orthorhombic CrNi2Ir (Pnma) / r2SCAN meta-GGA / net magnetic moment μ 0.27 μB per atom